Simulation summary

Boltzmann equation in r2SCAN+U, with Ge's mass set to 300 gives spinel nickel germanate (temperature: 300, grain: 50, mass of: Ge, mass: 300.0) an average phonon linewidth-to-frequency ratio at room temperature from the r2SCAN+U Boltzmann transport equation with the mass of one element modified of 0.98 %, a κ_C/(κ_P + κ_C) at room temperature (phonon BTE, r2SCAN+U, mass substitution on one element) of 1.46 %, a four-phonon scattering fraction for heat-carrying phonons at room temperature (BTE, r2SCAN+U, one element's mass changed) of 3.0 % and a Λ_50 at room temperature (phonon BTE, r2SCAN+U, mass of one element changed) of 328.2 nm. Boltzmann equation in r2SCAN+U, with Mg's mass set to 50.9 gives CsMgVF6 in #74 (temperature: 300, mass of: Mg, mass: 50.9) an average phonon linewidth-to-frequency ratio at room temperature from the r2SCAN+U Boltzmann transport equation with the mass of one element modified of 4.87 %, a κ_C/(κ_P + κ_C) at room temperature (phonon BTE, r2SCAN+U, mass substitution on one element) of 34.24 %, a four-phonon scattering fraction for heat-carrying phonons at room temperature (BTE, r2SCAN+U, one element's mass changed) of 22.4 % and a Λ_50 at room temperature (phonon BTE, r2SCAN+U, mass of one element changed) of 1.5 nm. Boltzmann equation in r2SCAN+U, with Ni's mass set to 138.9 gives Ni3(AsO4)2 (nickel(II) arsenate) in #64 (temperature: 300, grain: 50, mass of: Ni, mass: 138.9) an average phonon linewidth-to-frequency ratio at room temperature from the r2SCAN+U Boltzmann transport equation with the mass of one element modified of 1.42 %, a κ_C/(κ_P + κ_C) at room temperature (phonon BTE, r2SCAN+U, mass substitution on one element) of 2.24 %, a four-phonon scattering fraction for heat-carrying phonons at room temperature (BTE, r2SCAN+U, one element's mass changed) of 3.4 % and a Λ_50 at room temperature (phonon BTE, r2SCAN+U, mass of one element changed) of 113.7 nm. Boltzmann equation in r2SCAN+U, with Rb's mass set to 39.1 predicts that elpasolite Rb2NaCuF6 (temperature: 300, mass of: Rb, mass: 39.1) has an average phonon linewidth-to-frequency ratio at room temperature from the r2SCAN+U Boltzmann transport equation with the mass of one element modified of 4.05 %, a κ_C/(κ_P + κ_C) at room temperature (phonon BTE, r2SCAN+U, mass substitution on one element) of 8.73 %, a four-phonon scattering fraction for heat-carrying phonons at room temperature (BTE, r2SCAN+U, one element's mass changed) of 14.4 % and a Λ_50 at room temperature (phonon BTE, r2SCAN+U, mass of one element changed) of 17.2 nm. Boltzmann equation in r2SCAN+U, with Cu's mass set to 16 gives CuCr2O4 (copper(II) chromite) in #141 (temperature: 300, mass of: Cu, mass: 16.0) an average phonon linewidth-to-frequency ratio at room temperature from the r2SCAN+U Boltzmann transport equation with the mass of one element modified of 3.00 %, a κ_C/(κ_P + κ_C) at room temperature (phonon BTE, r2SCAN+U, mass substitution on one element) of 5.35 %, a four-phonon scattering fraction for heat-carrying phonons at room temperature (BTE, r2SCAN+U, one element's mass changed) of 9.7 % and a Λ_50 at room temperature (phonon BTE, r2SCAN+U, mass of one element changed) of 67.9 nm. Boltzmann equation in r2SCAN+U, with Nd's mass set to 40 gives NdFe3(BO3)4 in R32 (temperature: 300, mass of: Nd, mass: 40.0) an average phonon linewidth-to-frequency ratio at room temperature from the r2SCAN+U Boltzmann transport equation with the mass of one element modified of 2.19 %, a κ_C/(κ_P + κ_C) at room temperature (phonon BTE, r2SCAN+U, mass substitution on one element) of 15.45 %, a four-phonon scattering fraction for heat-carrying phonons at room temperature (BTE, r2SCAN+U, one element's mass changed) of 18.8 % and a Λ_50 at room temperature (phonon BTE, r2SCAN+U, mass of one element changed) of 8.3 nm. Boltzmann equation in r2SCAN+U, with W's mass set to 55.9 gives gamma-Fe2WO6 (temperature: 300, mass of: W, mass: 55.9) an average phonon linewidth-to-frequency ratio at room temperature from the r2SCAN+U Boltzmann transport equation with the mass of one element modified of 2.70 %, a κ_C/(κ_P + κ_C) at room temperature (phonon BTE, r2SCAN+U, mass substitution on one element) of 14.98 %, a four-phonon scattering fraction for heat-carrying phonons at room temperature (BTE, r2SCAN+U, one element's mass changed) of 5.8 % and a Λ_50 at room temperature (phonon BTE, r2SCAN+U, mass of one element changed) of 34.6 nm. Boltzmann equation in r2SCAN+U, with Pt's mass set to 58.7 predicts that Pt4V2O9 in C2/c (temperature: 300, grain: 20, mass of: Pt, mass: 58.7) has an average phonon linewidth-to-frequency ratio at room temperature from the r2SCAN+U Boltzmann transport equation with the mass of one element modified of 1.19 %, a κ_C/(κ_P + κ_C) at room temperature (phonon BTE, r2SCAN+U, mass substitution on one element) of 5.62 %, a four-phonon scattering fraction for heat-carrying phonons at room temperature (BTE, r2SCAN+U, one element's mass changed) of 7.1 % and a Λ_50 at room temperature (phonon BTE, r2SCAN+U, mass of one element changed) of 41.7 nm. Boltzmann equation in r2SCAN+U, with Ca's mass set to 157.2 gives CaCu6O8 in #225 (temperature: 300, mass of: Ca, mass: 157.2) an average phonon linewidth-to-frequency ratio at room temperature from the r2SCAN+U Boltzmann transport equation with the mass of one element modified of 0.86 %, a κ_C/(κ_P + κ_C) at room temperature (phonon BTE, r2SCAN+U, mass substitution on one element) of 1.87 %, a four-phonon scattering fraction for heat-carrying phonons at room temperature (BTE, r2SCAN+U, one element's mass changed) of 3.3 % and a Λ_50 at room temperature (phonon BTE, r2SCAN+U, mass of one element changed) of 94.4 nm. Boltzmann equation in r2SCAN+U, with V's mass set to 24.3 gives Mg4VO5 in C2/m (temperature: 300, mass of: V, mass: 24.3) an average phonon linewidth-to-frequency ratio at room temperature from the r2SCAN+U Boltzmann transport equation with the mass of one element modified of 0.61 %, a κ_C/(κ_P + κ_C) at room temperature (phonon BTE, r2SCAN+U, mass substitution on one element) of 2.16 %, a four-phonon scattering fraction for heat-carrying phonons at room temperature (BTE, r2SCAN+U, one element's mass changed) of 8.5 % and a Λ_50 at room temperature (phonon BTE, r2SCAN+U, mass of one element changed) of 39.7 nm. Boltzmann equation in r2SCAN+U, with Ba's mass set to 39.1 predicts that BaNi2(AsO4)2 in #148 (temperature: 300, mass of: Ba, mass: 39.1) has an average phonon linewidth-to-frequency ratio at room temperature from the r2SCAN+U Boltzmann transport equation with the mass of one element modified of 1.91 %, a κ_C/(κ_P + κ_C) at room temperature (phonon BTE, r2SCAN+U, mass substitution on one element) of 7.11 %, a four-phonon scattering fraction for heat-carrying phonons at room temperature (BTE, r2SCAN+U, one element's mass changed) of 10.5 % and a Λ_50 at room temperature (phonon BTE, r2SCAN+U, mass of one element changed) of 21.5 nm. Boltzmann equation in r2SCAN+U, with K's mass set to 6.9 gives KCrO2 in P63/mmc (temperature: 300, mass of: K, mass: 6.9) an average phonon linewidth-to-frequency ratio at room temperature from the r2SCAN+U Boltzmann transport equation with the mass of one element modified of 0.56 %, a κ_C/(κ_P + κ_C) at room temperature (phonon BTE, r2SCAN+U, mass substitution on one element) of 0.68 %, a four-phonon scattering fraction for heat-carrying phonons at room temperature (BTE, r2SCAN+U, one element's mass changed) of 5.3 % and a Λ_50 at room temperature (phonon BTE, r2SCAN+U, mass of one element changed) of 26.6 nm.